Calculated properties

compound, case, method, result
one Pd-for-Al substitution 5.4 Å deep in Al3Ti(110) with Al termination, -, rev-vdW-DF2, Δz of Pd from the topmost clean-surface atoms (positive outward) -5.37 Å; Pd displacement from the ideal lattice site 0.02 Å; minimum Pd–Al interatomic distance 2.66 Å; minimum Pd–Ti interatomic distance 2.88 Å; net Bader charge of Pd -1.94 e; largest atomic displacement in the host lattice 0.09 Å
Pd in place of one Si atom 0.4 Å below the Sc-terminated ScSi(010) surface, axes c < a < b, rev-vdW-DF2, Δz of Pd from the topmost clean-surface atoms (positive outward) -0.35 Å; Pd displacement from the ideal lattice site 0.04 Å; minimum Pd–Si interatomic distance 2.49 Å; minimum Pd–Sc interatomic distance 2.71 Å; net Bader charge of Pd -1.73 e; largest atomic displacement in the host lattice 0.06 Å